First-principles data

monoclinic hafnium oxide (P2_1/c), Li at an interstitial site complexed with C incorporated on the O sublattice, charge +1, on the O site with 4 Hf at 2.14 to 2.25 Å, atom: C with 1 O at 1.63 Å, 4 Hf at 2.13 to 2.33 Å and 1 Li at 2.26 Å, part of the defect by PBEsol ΔSCF on r2SCAN geometries (remark: such values missed their lab check) -> core-level C 1s binding-energy shift (relative to interstitial C at charge +4) -8.43 eV
(101)-oriented α-cristobalite SiO2 with a single-silanol surface concentration of 4.9 × 10¹⁴ cm⁻², C atom (in C2H4Ga; bonded to 2 H, C and Ga; one of 2 alike) of the adsorbed product of the step O-GaEt2* → O-Ga(CH2CH2)* + C2H6 (earlier: GaEt3 binds at O-H and loses Et as C2H6), surface coverage 0.61 nm⁻² by r2SCAN ΔSCF on r2SCAN+rVV10 geometries (remark: not checked against measurements; the product may have lower forms) -> core-level C 1s binding-energy shift (relative to C bonded to 2 H, C and Ga in gaseous GaEt3) -0.54 eV, initial-state part of the C 1s shift (relative to C bonded to 2 H, C and Ga in gaseous GaEt3) 0.32 eV, final-state (screening) part of the C 1s shift (relative to C bonded to 2 H, C and Ga in gaseous GaEt3) -0.86 eV
hydroxylated α-Al2O3(0001) termination with 15.3 μ-OH/nm², C atom (in a molecule with no bond to the surface; bonded to 3 H and C) of intact adsorbed BuPO3H2, surface coverage 0.73 nm⁻² by r2SCAN ΔSCF on r2SCAN+rVV10 geometries (remark: not checked against measurements) -> core-level C 1s binding-energy shift (relative to C bonded to 3 H and C in gaseous BuPO3H2) -0.81 eV, initial-state part of the C 1s shift (relative to C bonded to 3 H and C in gaseous BuPO3H2) -0.37 eV, final-state (screening) part of the C 1s shift (relative to C bonded to 3 H and C in gaseous BuPO3H2) -0.44 eV
4H-silicon carbide, N incorporated on the C sublattice complexed with a C-on-Si antisite, 4H polytype, charge -1, on the Si site with 4 C at 1.88 to 1.89 Å and the C site with 4 Si at 1.88 to 1.90 Å, atom: C with 3 C at 1.61 to 1.62 Å, part of the defect by HSE06 ΔSCF on r2SCAN geometries (remark: such values missed their lab check) -> core-level C 1s binding-energy shift (relative to the mean over C's sites in the perfect crystal) 0.75 eV